Computed values

Crystal, Method, VBO (film relative to the substrate) [eV], CBO (film relative to the substrate) [eV]
cubic SrTe(100)/orthorhombic SrSi6N8(100) stack, r2SCAN+rVV10 with HSE06 band edges, 1.51, -0.733